Within PBE0-1/3, AlB2N3 (I-4m2) (at 6 GPa) is found to have a calculated smallest direct gap of 6.521 eV.
RbKO (F-43m) was studied in r2SCAN meta-GGA, where its calculated smallest direct gap equals 2.585 eV.